compound, symmetry, case, functional, remark, result
cubic ZrC (zirconium carbide), Fm-3m, "Rh diffusion by exchange with a vacancy, on C's site, paired with a vacancy of C", optB86b-vdW on r2SCAN geometries, the same calculation in r2SCAN missed its lab check, diffusion activation energy at constant vacancy concentration 2.39 eV
α-Al2O3, R-3c, "Ta on Al's site, charge 0, spin 1, about C3 symmetry, nucleus: Al with 6 O at 1.84 to 2.00 Å, 3.5 Å from the atom with the most spin, mean of 3 alike", r2SCAN on HSE06 geometries, -, quadrupole coupling constant CQ(²⁷Al) -4.86 MHz; Voronoi spin population of the atom 0.004 electrons
hydroxylated anatase TiO2(001) at a terminal OH coverage of 4.7 nm⁻², -, "C atom (in C7H18NSi, which has no bond to the surface; bonded to 3 H and Si; C-Si 1.85 Å; one of 2 alike) of reacted trimethyl(pyrrolidino)silane (turned into C7H18NSi (with H from the slab, with no bond to the surface)), coverage 0.78 per nm²", HSE06 ΔSCF on r2SCAN+rVV10 geometries, "its lab check passed, but had no case like this; the real surface's full reconstruction is left out; other products may be lower", "C 1s core-level binding energy (CLBE, from the surface's pre-adsorption vacuum level, aligned to one measured peak) 290.41 eV"
h-BN, P63/mmc, "B on N's site next to Mg on B's site, at the measured lattice, charge +3, atom: N with 4 B at 1.55 to 1.57 Å, 1.6 Å from the defect", HSE06 ΔSCF on r2SCAN geometries, such values missed their lab check, ΔBE(N 1s) vs. defect-free bulk 4.40 eV
zinc blende AlN co-doped with 4.17% Li and 8.33% Si on the cation sites, -, "stress-free, one quasi-random Al42Si4Li2N48 cell", r2SCAN+rVV10, -, effective coordination number of N 3.9; average bond length of N 1.874 Å
hydroxylated wurtzite ZnO(0001) (5.6 bridging OH/nm²), -, "surface Zn atom (bonded to 3 O, and to C of the adsorbate; 1.1 Å below the adsorbate-free surface's top heavy atom) beside intact adsorbed C2H4, coverage 0.92 per nm²", r2SCAN ΔSCF on r2SCAN+rVV10 geometries, the slab has an unscreened polarization field; the slab's own field lowers the top's lines by roughly 0.2 eV against the substrate's; a bond of the surface opens, XPS chemical shift of Zn 2p3/2 from the substrate component -0.37 eV; Zn 2p3/2 initial-state shift vs. the substrate line -0.11 eV
amorphous GeO2 network, -, "one HF molecule, at one cell's bottleneck, centred 3.02 Å from the nearest atom of the undisturbed glass, closest contact H to O 2.35 Å", transition-state theory on r2SCAN+rVV10, not checked against measurements; a learned potential made the glass; a lower path may be missing; uncertain by an order of magnitude or more; a real film may be far more permeable, log10 P at 200 °C for that cell (dilute-gas permeability P in mol/(m·s·Pa)) -10.5; log10 P at 400 °C for that cell (dilute-gas permeability P in mol/(m·s·Pa)) -11.2
a-InGaZnO (In:Ga:Zn = 3:1:1), -, "O atom (bonded to 1 In and 2 Ga; 3.69 Å from the defect) at interstitial H (charge +1; as a hydroxyl; nearest metals In at 2.4 Å, Zn at 2.6 Å, In at 2.6 Å, In at 2.9 Å and Ga at 3.0 Å)", LAK on r2SCAN geometries, "such values missed their lab check; a learned potential made the glass; the sign means little, as η is near 1", C_Q (e²qQ/h) of ¹⁷O -4.40 MHz